The (102) face of C7H6CuMo2N4O7 (space group P-1) (O-terminated, with O and OH beneath, from the bulk band edges) was studied in DFT-HSE06, where its ionization potential equals 7.60 eV.
The (010) face of Cd3Zn2TeSe4 (space group Imm2) (Se-terminated, with Zn beneath, from the bulk band edges) was studied in r²SCAN+rVV10, where its ionization potential equals 5.49 eV.
Within r²SCAN+rVV10, the (11-1) face of Ba3Si2As4 (space group C2/c) (Ba-terminated, with As beneath, from the bulk band edges) is found to have an ionization potential of 2.46 eV.
Within DFT-HSE06, the (10-1) face of V2S3 (space group P21/m) (S-terminated, with S and V beneath, from the bulk band edges) is found to have an ionization potential of 5.94 eV.
Within DFT-r2SCAN, the (001) face of Na4UO5 (space group I4/m) (Na4UO5-terminated, with Na4UO5 beneath, from the bulk band edges) is found to have an ionization potential of 4.29 eV.
The (100) face of SrCaZnSb2 (space group Cmc21) (SrCaZnSb2-terminated, with SrCaZnSb2 beneath, from the bulk band edges) was studied in r²SCAN+rVV10, where its ionization potential equals 3.73 eV.
Within DFT-HSE06, the (001) face of orthorhombic BaSi2 (space group Pnma) (Ba-terminated, with 2 Si beneath, from the bulk band edges) is found to have an ionization potential of 3.22 eV.
The (001) face of RbBF4 (space group Pnma) (F-terminated, with F and Rb beneath, from the bulk band edges) was studied in DFT-r2SCAN, where its ionization potential equals 9.31 eV.
The (110) surface of luzonite-type InGa3P4 (space group P-43m) (ending in P over 2 Ga, from the bulk band edges) was studied in DFT-r2SCAN, where its ionization potential equals 5.55 eV.
The (010) surface of Ca3Si2P4 (space group P21/c) (ending in Ca2P over P, from the bulk band edges) was studied in DFT-HSE06, where its ionization potential equals 4.65 eV.
The (100) face of SrMgF4 (space group Cmcm) (SrMgF4-terminated, with SrMgF4 beneath, from the bulk band edges) was studied in DFT-HSE06, where its ionization potential equals 8.62 eV.
The (31-2) face of Mg4ZnO5 (space group C2/m) (Mg4ZnO5-terminated, with Mg4ZnO5 beneath, from the bulk band edges) was studied in DFT-r2SCAN, where its ionization potential equals 5.22 eV.